{"formula": "cubic diamond (carbon)", "case": "substitutional copper impurity (Cu_C), charge -1, spin 1, about C2v symmetry, nucleus: C with 3 C at 1.50 Å and 1 Cu at 1.81 Å, 1.81 Å from the atom with the most spin, mean of 2 alike", "xc": "r²SCAN on HSE06 geometries", "remark": "in a test radical the isotropic part was over 25% off the all-electron value", "isotropic ¹³C hyperfine coupling constant [MHz]": 49.6, "axial component b of the carbon-13 hyperfine tensor (A∥ = a + 2b) [MHz]": 21.3}
{"formula": "4H-carborundum", "sg": "P63mc", "case": "vacancy on the carbon sublattice next to a vacancy on the silicon sublattice (V_C–V_Si), 4H polytype, charge 0, spin 1, on the hexagonal site of Si and the quasi-cubic site of C, about Cs symmetry, nucleus: C with 4 Si at 1.88 to 1.90 Å, 2.98 Å from the atom with the most spin", "xc": "r²SCAN on HSE06 geometries", "remark": "the ground state is unsure; in a test radical the isotropic part was over 25% off the all-electron value", "isotropic ¹³C hyperfine coupling constant [MHz]": 8.86, "axial component b of the carbon-13 hyperfine tensor (A∥ = a + 2b) [MHz]": 1.65}